DFT results

Formula & Case & Functional & Remark & Formation energy of the added H (relative to H2 at 0 K, uncorrected) [eV] \\
\hline
polar Pca2_1 Hf$_{0.5}$Zr$_{0.5}$O$_{2}$(001) slab between the (110) faces of two molybdenum electrodes shorted together & 8 cation planes, ordered alloy, bcc Mo strained to the film, abrupt single-domain model, polarization relative to cubic fluorite, pointing from bottom to top, one extra H atom between cation planes 5 and 6 from the bottom, one per 79 Å², neutral cell & LDA on r²SCAN+rVV10 geometries & not checked against measurements; includes a change in the film far from the defect & 0.85 \\